Computed values

The recoil ejection of F from the surface of silicon (100) (clean p(2×2) asymmetric-dimer starting surface, HF uptake 1.7 nm⁻²) (outermost F atom with 1 F-Si bond to the surface, recoil along the outward surface normal, 1.18 nm² cell, 0 K) was studied in r2SCAN+rVV10 on r2SCAN geometries (remark: the same calculation in r2SCAN missed its lab check on differences between elements' cohesive energies), where its energy to remove a neutral F atom to infinity without relaxation equals 5.83 eV.